DFT results

O₄Ti₂V (Fdd2), temperature: 300 by DFT-HSE06 -> four-phonon scattering rate normalized to the total rate for heat-carrying phonons at 300 K (BTE at the HSE06 level) 3.0 %, cutoff MFP giving half of the total lattice thermal conductivity at 300 K by the BTE with the HSE06 hybrid functional 37.7 nm
Sn₂Te₃ (R3̄m) by HSE06+D3 -> four-phonon scattering rate normalized to the total rate for heat-carrying phonons at 300 K (BTE at the HSE06 level) 8.0 %, cutoff MFP giving half of the total lattice thermal conductivity at 300 K by the BTE with the HSE06 hybrid functional 13.4 nm
CrCuO₆Te (P4₂nm), temperature: 300 by DFT-HSE06 -> four-phonon scattering rate normalized to the total rate for heat-carrying phonons at 300 K (BTE at the HSE06 level) 4.9 %, cutoff MFP giving half of the total lattice thermal conductivity at 300 K by the BTE with the HSE06 hybrid functional 88.5 nm
CrO₆ScTe (P321), temperature: 300 by DFT-HSE06 -> four-phonon scattering rate normalized to the total rate for heat-carrying phonons at 300 K (BTE at the HSE06 level) 1.7 %, cutoff MFP giving half of the total lattice thermal conductivity at 300 K by the BTE with the HSE06 hybrid functional 96.6 nm
MgMnTe₂ (P4̄m2), temperature: 300 by DFT-HSE06 -> four-phonon scattering rate normalized to the total rate for heat-carrying phonons at 300 K (BTE at the HSE06 level) 25.1 %, cutoff MFP giving half of the total lattice thermal conductivity at 300 K by the BTE with the HSE06 hybrid functional 261.6 nm
AsCuGeTe (Pmn2₁), temperature: 300 by DFT-HSE06 -> four-phonon scattering rate normalized to the total rate for heat-carrying phonons at 300 K (BTE at the HSE06 level) 12.2 %, cutoff MFP giving half of the total lattice thermal conductivity at 300 K by the BTE with the HSE06 hybrid functional 100.4 nm
Ge2Te3 (P-31m), temperature: 300 by HSE06+D3 -> four-phonon scattering rate normalized to the total rate for heat-carrying phonons at 300 K (BTE at the HSE06 level) 6.0 %, cutoff MFP giving half of the total lattice thermal conductivity at 300 K by the BTE with the HSE06 hybrid functional 24.2 nm
MnCrF5 (C2/c), temperature: 300 by DFT-HSE06 -> four-phonon scattering rate normalized to the total rate for heat-carrying phonons at 300 K (BTE at the HSE06 level) 25.3 %, cutoff MFP giving half of the total lattice thermal conductivity at 300 K by the BTE with the HSE06 hybrid functional 2.4 nm